r²SCAN gives Ca5Zn2Sb in I4/mcm an average QTAIM atomic volume of Ca of 17.9 Å³, an average QTAIM atomic volume of Zn of 42.6 Å³ and an average QTAIM atomic volume of Sb of 60.3 Å³.